Computed values

With r2SCAN+rVV10, we obtain for the (01-12) surface of NaZr2AsTe2 (R-3m) (ending in Te over Zr) a workfunction of 4.25 eV.

With r2SCAN+rVV10, we obtain for the Zn₂GaCr₃Te₈ (101̄1) surface (R3̄m) (terminated by Zn over 3 Te) a workfunction of 5.65 eV.

With DFT-r2SCAN, we obtain for the MnSi₂ (101) surface (P4/mmm) (terminated by Si over Mn) a workfunction of 4.35 eV.

Calculations on the Ba₅In₂Bi (001) surface (I4/mcm) (terminated by Bi over 2 Ba) with DFT-r2SCAN yield a workfunction of 3.71 eV.

With DFT-r2SCAN, we obtain for the (001) surface of Ta5NbC6 (C2/m) (ending in half a plane of Ta2Nb over 3 C) a workfunction of 3.69 eV.

Calculations on the Co₄Ni₃ (011) surface (Immm) (terminated by Ni over Co) with DFT-r2SCAN yield a workfunction of 4.60 eV.

With DFT-r2SCAN, we obtain for the CaYRh₂Zn (101) surface (Imm2) (terminated by Zn over Ca) a workfunction of 3.34 eV.

With DFT-r2SCAN, we obtain for the Sc₂TaRu₃ (130) surface (Cmmm) (terminated by a half-occupied layer of Ru over Sc₂Ta) a workfunction of 3.71 eV.

Calculations on the Y₂PdSi₃ (100) surface (Fmmm) (terminated by 0.5 Y (out of 2 Y) over PdSi₃) with DFT-r2SCAN yield a workfunction of 2.46 eV.

Calculations on the Sc₂NiCuGa₄ (102) surface (Amm2) (terminated by Sc over Ga) with DFT-r2SCAN yield a workfunction of 3.88 eV.

With DFT-r2SCAN, we obtain for the NbRuB (001) surface (Pmma) (terminated by B over 2 Ru) a workfunction of 4.82 eV.

With DFT-r2SCAN, we obtain for the (101) surface of Fe8N (I4/mmm) (ending in N over 3 Fe) a workfunction of 5.40 eV.